bare C54-TiSi2(001), reaction HfCl4 → HfCl3* + Cl* at a full inhibitor layer of (dimethylamino)trimethylsilane (bound by SiMe3(NMe2) → SiC3H9* + C2H6N*; 1.3 per nm²), 1.57 nm² cell, gas at 10 Pa | transition-state theory on optB88-vdW//r2SCAN+rVV10 (remark: not checked against measurements; from a constrained structure, not a true saddle; the inhibitors move aside, over an unknown barrier; the slab has a lower form; the top may be a constrained point on the way into the layer; with estimated vibrations) | log10 of net reaction events per site per second at 150 °C, disregarding competing reactions 2.8 | log10 of net reaction events per site per second at 250 °C, disregarding competing reactions 2.2 | log10 of net reaction events per site per second at 350 °C, disregarding competing reactions 1.8
bare W(110), reaction Ru(EtCp)(NC4H4) → C11H12NRu* + H* (by C-H scission; Ru(EtCp)(NC4H4) = (ethylcyclopentadienyl)(pyrrolyl)ruthenium), 1.13 nm² cell, gas at 10 Pa | transition-state theory on optB88-vdW//r2SCAN+rVV10 (remark: r2SCAN+rVV10 missed its lab check on sticking probabilities; assumes that the H is carried off; crowded by its periodic images; the adsorbed molecule has a nearly broken bond; with estimated vibrations) | log10 of net reaction events per site per second at 150 °C, disregarding competing reactions -1.4 | log10 of net reaction events per site per second at 250 °C, disregarding competing reactions 1.4 | log10 of net reaction events per site per second at 350 °C, disregarding competing reactions 3.2 | log10 of net reaction events per site per second at 450 °C, disregarding competing reactions 4.0
amorphous Si3N4 with 4.3 NH2 and 4.3 NH per nm², reaction NH2* + Si(nBu)(OH)3 → C4H11O3Si* + NH3 (Si(nBu)(OH)3 = butyltrihydroxysilane), 1.16 nm² cell, gas at 10 Pa | transition-state theory on rev-vdW-DF2//r2SCAN+rVV10 (remark: this method missed its lab check on sticking probabilities; its edge-sharing tetrahedra may be unusually reactive; one patch of a glass that a learned potential made; the slab has a lower form; with estimated vibrations) | log10 of net reaction events per site per second at 150 °C, disregarding competing reactions -1.3 | log10 of net reaction events per site per second at 250 °C, disregarding competing reactions -1.8 | log10 of net reaction events per site per second at 350 °C, disregarding competing reactions -2.1 | log10 of net reaction events per site per second at 450 °C, disregarding competing reactions -2.3
clean (110) surface of molybdenum, reaction Ru(tmm)(CO)3 → C7H5O3Ru* + H* (by C-H scission; Ru(tmm)(CO)3 = tricarbonyl(trimethylenemethane)ruthenium), 1.12 nm² cell, gas at 10 Pa | transition-state theory on optB88-vdW//r2SCAN+rVV10 (remark: r2SCAN+rVV10 missed its lab check on sticking probabilities; assumes that the H is carried off; the adsorbed molecule has a nearly broken bond; with estimated vibrations) | log10 of net reaction events per site per second at 150 °C, disregarding competing reactions 4.2 | log10 of net reaction events per site per second at 250 °C, disregarding competing reactions 4.2 | log10 of net reaction events per site per second at 350 °C, disregarding competing reactions 4.1 | log10 of net reaction events per site per second at 450 °C, disregarding competing reactions 4.1
bare Ru(0001), reaction [C4H9S]* + Ru(dmbd)(CO)3 → [C4H9S]Ru(dmbd)(CO)2* + CO (Ru(dmbd)(CO)3 = tricarbonyl(2,3-dimethylbutadiene)ruthenium) at a full inhibitor layer of butanethiol (bound by BuSH → C4H9S* + ½ H2; 5.7 per nm²), 1.57 nm² cell, gas at 10 Pa | transition-state theory on r2SCAN+rVV10 (remark: not checked against measurements; from a constrained structure, not a true saddle; the final products' energy is unknown; with estimated vibrations) | log10 of net reaction events per site per second at 150 °C, disregarding competing reactions -73.7 | log10 of net reaction events per site per second at 250 °C, disregarding competing reactions -60.2 | log10 of net reaction events per site per second at 350 °C, disregarding competing reactions -50.9
hydroxylated monoclinic ZrO2(-111) facet bearing 4.5 bridging OH groups per square nanometer, reaction O-H* + HfCl4 → O-HfCl3* + HCl at a full inhibitor layer of butanal (bound by butanal + H* → C4H9O*; 3.0 per nm²), less one molecule per cell,, 1.33 nm² cell, gas at 10 Pa | transition-state theory on rev-vdW-DF2//r2SCAN+rVV10 (remark: not checked against measurements; from a constrained structure, not a true saddle; the true top may be higher; with estimated vibrations) | log10 of net reaction events per site per second at 150 °C, disregarding competing reactions 3.0 | log10 of net reaction events per site per second at 250 °C, disregarding competing reactions 4.1 | log10 of net reaction events per site per second at 350 °C, disregarding competing reactions 4.1
a-Al2O3 (7.2 OH/nm²), reaction GeH4 → GeH3* + H*, 1.11 nm² cell, gas at 10 Pa | transition-state theory on rev-vdW-DF2//r2SCAN+rVV10 (remark: this method missed its lab check on sticking probabilities; includes a surface proton's move; one patch of a glass that a learned potential made; the product can fall back, so it assumes a further step that takes 1 s; the slab has a lower form; with estimated vibrations) | log10 of net reaction events per site per second at 150 °C, disregarding competing reactions -20.3 | log10 of net reaction events per site per second at 250 °C, disregarding competing reactions -18.6 | log10 of net reaction events per site per second at 350 °C, disregarding competing reactions -17.5 | log10 of net reaction events per site per second at 450 °C, disregarding competing reactions -16.7
bare NiAl(110), reaction [C6H6N]* + MoCl5 → Cl* + [C6H6N]MoCl4 at a full inhibitor layer of aniline (bound by aniline → C6H6N* + ½ H2; 4.3 per nm²), 0.92 nm² cell, gas at 10 Pa | transition-state theory on r2SCAN+rVV10 (remark: not checked against measurements; a lower path may exist; from a constrained structure, not a true saddle; other bonds change too; the adsorbed precursor is ionized, so this holds only at about one per cell; the top may be a constrained point on the way into the layer; with estimated vibrations) | log10 of net reaction events per site per second at 250 °C, disregarding competing reactions -10.5 | log10 of net reaction events per site per second at 400 °C, disregarding competing reactions -8.3 | log10 of net reaction events per site per second at 550 °C, disregarding competing reactions -6.8
amorphous Si2N2O slab bearing NH2 (1.7 nm⁻²), OH (3.4 nm⁻²) and NH (3.4 nm⁻²), reaction O-H* + SiCl4 → O-SiCl3* + HCl, 1.18 nm² cell, gas at 10 Pa | transition-state theory on optB88-vdW//r2SCAN+rVV10 (remark: r2SCAN+rVV10 missed its lab check on sticking probabilities; its edge-sharing tetrahedra may be unusually reactive; one patch of a glass that a learned potential made; the slab has a lower form; with estimated vibrations) | log10 of net reaction events per site per second at 150 °C, disregarding competing reactions -0.6 | log10 of net reaction events per site per second at 250 °C, disregarding competing reactions -0.6 | log10 of net reaction events per site per second at 350 °C, disregarding competing reactions -0.6 | log10 of net reaction events per site per second at 450 °C, disregarding competing reactions -0.5
amorphous WO3 with 4.1 OH per nm² (a model of tungsten's native oxide), reaction O-H* + HfCl4 → O-HfCl3* + HCl at a full inhibitor layer of bis(dimethylamino)dimethylsilane (bound by SiMe2(NMe2)2 + 2 H* → SiC4H13N* + C2H7N; 2.0 per nm²), less one molecule per cell,, 1.46 nm² cell, gas at 10 Pa | transition-state theory on HSE06-D3(BJ)//r2SCAN+rVV10 (remark: not checked against measurements; an unconfirmed saddle; one patch of a glass that a learned potential made; with estimated vibrations) | log10 of net reaction events per site per second at 150 °C, disregarding competing reactions 4.2 | log10 of net reaction events per site per second at 250 °C, disregarding competing reactions 4.1 | log10 of net reaction events per site per second at 350 °C, disregarding competing reactions 4.1
amorphous MoO3 with 4.1 OH per nm² (a model of molybdenum's native oxide), reaction OH* + BuSH → SBu* + H2O (BuSH = butanethiol), 1.46 nm² cell, gas at 10 Pa | transition-state theory on rev-vdW-DF2//r2SCAN+rVV10 (remark: this method missed its lab check on sticking probabilities; one patch of a glass that a learned potential made; with estimated vibrations) | log10 of net reaction events per site per second at 150 °C, disregarding competing reactions -10.9 | log10 of net reaction events per site per second at 250 °C, disregarding competing reactions -8.3 | log10 of net reaction events per site per second at 350 °C, disregarding competing reactions -6.6 | log10 of net reaction events per site per second at 450 °C, disregarding competing reactions -5.3
clean (111) surface of copper, reaction Hf(OtBu)4 → Hf(OtBu)3* + OtBu* (Hf(OtBu)4 = tetrakis(tert-butoxo)hafnium) at a full inhibitor layer of butylphosphonic acid (bound by BuPO3H2 → PC4H10O3* + ½ H2; 5.4 per nm²), 1.48 nm² cell, gas at 10 Pa | transition-state theory on optB88-vdW//r2SCAN+rVV10 (remark: not checked against measurements; a structure isn't fully relaxed; a surface atom is drawn up, over an unknown barrier; from a constrained structure, not a true saddle; its electronic state is in doubt; the final products' energy is unknown; with estimated vibrations) | log10 of net reaction events per site per second at 150 °C, disregarding competing reactions -41.7 | log10 of net reaction events per site per second at 250 °C, disregarding competing reactions -34.6 | log10 of net reaction events per site per second at 350 °C, disregarding competing reactions -29.7
amorphous SiO2 with 4.1 OH per nm², reaction CH3O3S* + H* → MeSO3H at a full inhibitor layer of methanesulfonic acid (bound by MeSO3H + OH* → CH3SO3* + H2O; 3.4 per nm²), 1.45 nm² cell | transition-state theory on r2SCAN+rVV10 (remark: this method missed its lab check on layers' densities and losses; one patch of a glass that a learned potential made; the adsorbed product is no minimum; the loss may only thin the layer; the products lie above the transition state; the slab has a lower form) | log10 of net reaction events per site per second at 150 °C, disregarding competing reactions -6.5 | log10 of net reaction events per site per second at 250 °C, disregarding competing reactions -1.8 | log10 of net reaction events per site per second at 350 °C, disregarding competing reactions 1.3 | log10 of net reaction events per site per second at 450 °C, disregarding competing reactions 3.6
a-HfO2 (6.7 OH/nm²), reaction O-H* + HfCp(NMe2)3 → O-Hf(C5H5)(NMe2)2* + HNMe2 (HfCp(NMe2)3 = (cyclopentadienyl)tris(dimethylamido)hafnium) at a full inhibitor layer of butyl(dimethylamino)dimethylsilane (bound by SiMe2(nBu)(NMe2) + H* → SiC6H15* + C2H7N; 2.5 per nm²), less one molecule per cell,, 1.19 nm² cell, gas at 10 Pa | transition-state theory on optB88-vdW//r2SCAN+rVV10 (remark: not checked against measurements; one patch of a glass that a learned potential made; with estimated vibrations) | log10 of net reaction events per site per second at 150 °C, disregarding competing reactions -4.5 | log10 of net reaction events per site per second at 250 °C, disregarding competing reactions -4.8 | log10 of net reaction events per site per second at 350 °C, disregarding competing reactions -4.9
Si(100)-(2×1), with one H on each dimer atom, reaction Si-H* + Ru(C6H6)(chd) → Si-Ru(chd)(C6H6·H)* (Ru(C6H6)(chd) = (benzene)(1,3-cyclohexadiene)ruthenium), 1.18 nm² cell, gas at 10 Pa | transition-state theory on ωB97M-V//r2SCAN+rVV10 (remark: r2SCAN+rVV10 missed its lab check on sticking probabilities; a higher saddle may lie on the way; a lower path may exist; an unconfirmed saddle; the product can fall back, so it assumes a further step that takes 1 s) | log10 of net reaction events per site per second at 150 °C, disregarding competing reactions -8.7 | log10 of net reaction events per site per second at 250 °C, disregarding competing reactions -9.9 | log10 of net reaction events per site per second at 350 °C, disregarding competing reactions -10.8 | log10 of net reaction events per site per second at 450 °C, disregarding competing reactions -11.3
clean TiN(100), reaction Ru(EtCp)2 → C14H17Ru* + H* (by C-H scission, with the H going to the surface's N; Ru(EtCp)2 = bis(ethylcyclopentadienyl)ruthenium), 1.16 nm² cell, gas at 10 Pa | transition-state theory on rev-vdW-DF2//r2SCAN+rVV10 (remark: this method missed its lab check on sticking probabilities; crowded by its periodic images; its electronic state is in doubt; the product can fall back, so it assumes a further step that takes 1 s; with estimated vibrations) | log10 of net reaction events per site per second at 150 °C, disregarding competing reactions -13.3 | log10 of net reaction events per site per second at 250 °C, disregarding competing reactions -13.5 | log10 of net reaction events per site per second at 350 °C, disregarding competing reactions -13.6 | log10 of net reaction events per site per second at 450 °C, disregarding competing reactions -13.7